Calculated properties

crystal  theory  remark  thermochemical threshold at 0 K [eV]
gas-phase dissociative ionization e⁻ + BCl2(OPh) → BCl2⁺ + OPh + 2 e⁻  CCSD(T)//ωB97X-D3(BJ)  not checked against measurements  12.34